Computed values

Al$_{5}$Cu$_{3}$ (Fmm2, orthorhombic), fixed Ag$_{3}$Al$_{5}$ cell by rVV10 → electronic DOS in a window of about ±0.2 eV centered on the Fermi energy 0.394 states/eV per atom
Rh$_{2}$TaB$_{4}$ (Immm, orthorhombic), +0.75% uniaxial deformation along [001] by SOGGA11 → electronic DOS in a window of about ±0.2 eV centered on the Fermi energy 0.230 states/eV per atom, strain energy 0.610 meV atom⁻¹, uniaxial stress σ (positive in tension) 2.760 GPa
TiZn2Si (P4/mmm), +2% biaxial strain in the (001) plane by rSCAN → electronic DOS in a window of about ±0.2 eV centered on the Fermi energy 0.286 states/eV per atom, mean magnitude of the group velocity on the Fermi surface 6.536 10⁵ m/s, strain energy 8.628 meV atom⁻¹, average in-plane stress (tensile positive) 5.121 GPa
VTaB$_{4}$ (P6/mmm, hexagonal) by HSE06 hybrid DFT → electronic DOS in a window of about ±0.2 eV centered on the Fermi energy 0.314 states/eV per atom